Computed values

Compound, System, Method, Remark, "ε(+1/-1) − E_VBM, a-ZrO₂ [eV]"
an O vacancy with added H near the interface of amorphous ZrO2 on amorphous Al2O3, 5.4 Å into the amorphous ZrO2 from interface 1, r²SCAN, one site in one model; the glass itself may hold the carrier; includes a wider rearrangement of the stack; its depth differs with its charge; the same calculation in HSE06 missed its lab check, 3.56